CuPt-ordered InGaP$_{2}$ (11$\bar{2}$0) surface, 8.0 Å thick
functional: PBEsol+D3(BJ)
electron affinity: 4.08 eV

potassium thallium iodide KTlI$_{2}$ [P4/mmm], neutral Cu interstitial defect, 32-atom supercell, referenced to the pure elements
functional: DFT-PBE
defect formation energy: 2.08 eV

GeC [P6$_{3}$/mmc]
functional: GLLB-SC
theoretical band gap: 1.53 eV

Hf8Zr4Al3Ga [Fmm2]
functional: DFT-r2SCAN
density: 9.705 g/cm³
mean distance to the nearest neighbour: 3.019 Å
lattice constant a: 9.930 Å
lattice constant b: 12.60 Å
lattice constant c: 10.63 Å
mean distance from Al to its 12 nearest neighbours: 3.081 Å

InVP2I2 [P-6m2, #187], I-site Se, 1 in 8
functional: PBE+D3(BJ)
lattice constant a: 3.748 Å
lattice constant c: 12.28 Å
mean distance from the doped site to its 3 nearest neighbours: 2.701 Å
change in volume per atom: -1.055 %

barium titanium tin oxide Ba$_{2}$TiSnO$_{6}$ [P4mm]
functional: rigid-ion Morse (force field)
remark: doubtful
energy of mixing from BaTiO3 and BaSnO3 in the R3m structure: -2.093 meV/atom

Y$_{2}$C electride (11$\bar{2}$0) surface, 10.7 Å thick
functional: DFT-r2SCAN
density of states within about 0.2 eV of the Fermi level: 0.816 states/eV per atom

Ti2ZrCN2 [P3m1], (11-20) surface, 7.7 Å film
functional: DFT-PBEsol
surface energy: 3.03 J/m²

MnZnOS (11$\bar{2}$0) surface [P3m1], 3.6 Å thick
functional: DFT-PBE
largest spin moment on one atom: 4.225 μB

AlGaAsSb [Pm], neutral Al-on-As antisite (site 2 of 2), 32-atom cell, from the pure elements
functional: DFT (LDA)
defect formation energy: 2.22 eV

Na$_{2}$Zn$_{2}$AsSb [P4mm], neutral antisite Zn on the Na sublattice (9-fold site), 24 atoms per supercell
functional: DFT-PBEsol
mean outward shift of the defect site's first shell of neighbours: -0.046 Å
largest shift of a host atom: 0.127 Å

lithium gallium aluminum oxide Li$_{3}$Ga$_{2}$AlO$_{6}$ [C2/m]
functional: MACE-MPA-0+D3(BJ) (machine-learned potential)
energy of formation: -2.46 eV per atom

vanadium niobium oxide VNbO$_{4}$ [P2$_{1}$/c]
functional: DFT-PBE
net moment: 0.33 μB per atom

Ru$_{2}$SnSeS$_{2}$ (010) surface [Pc], 18.1 Å thick
functional: DFT-PBEsol
work function: 4.37 eV

indium gallium aluminum nitride InGa$_{4}$AlN$_{6}$ [P3m1]
functional: DFT-PBE
lattice constant a: 3.259 Å
lattice constant c: 15.99 Å

ThFe4Al8 [C2/m], neutral Al vacancy (10-fold site), 26-atom cell, from the pure elements
functional: DFT-r2SCAN
defect formation energy: 2.35 eV

Si$_{3}$Ge$_{2}$Sn [P3m1], neutral antisite Si on the Sn sublattice, 24-atom supercell, referenced to the pure elements
functional: RPBE
remark: doubtful: it includes the strain energy of another functional's geometry
defect formation energy: -0.75 eV

aluminum indium selenide AlIn$_{3}$Se$_{4}$ [P1], atomically thin sheet, 4L
functional: r2SCAN+D3(BJ)
remark: doubtful
ionization potential: 5.60 eV

eta-AuSn$_{4}$ [Ccce]
functional: PET-OMat-S (machine-learned potential)
energy of formation: -0.09 eV per atom
experiment: AuSn4 (η, Aea2): formation enthalpy -38.7 kJ/mol (273 K)

hafnium germanide Hf$_{3}$Ge$_{2}$ [P4/mbm], (100) facet, 10.6 Å thick
functional: DFT-PBEsol
work function: 3.93 eV

ZrSn2S6 [C2/m], sheet, 2 layers
functional: HSE06@PBE
ionization potential: 7.21 eV

Ga$_{3}$AlAs$_{2}$Sb$_{2}$ [P3m1], Si dopant on a Sb site (site 2 of 2), 1 of 8 replaced
functional: DFT (LDA)
remark: doubtful
density of states within about 0.4 eV of the Fermi level: 0.084 states/eV per atom

rhombohedral Sb (0001) surface, 7.4 Å thick
functional: DFT (LDA)
work function: 4.65 eV
experiment: Sb (rhombohedral, R-3m): work function 4.6 eV

Ge$_{3}$Si [C2/m], (11$\bar{2}$0) biaxial strain, ε$_{∥}$ = +1%
functional: PBEsol0
theoretical widest gap near the Fermi level: 1.212 eV
theoretical gap between filled and empty levels: 1.212 eV